Simulation summary

cubic Laves phase Au2Bi, Sb_Bi, 1 in 8; DFT-PBEsol; substitution energy: 0.34 eV
AuSbTe2 (space group R3m), Ag substituting for Au, 1 in 7; DFT (LDA) (remark: doubtful: it includes the strain energy of another functional's geometry); substitution energy: 0.17 eV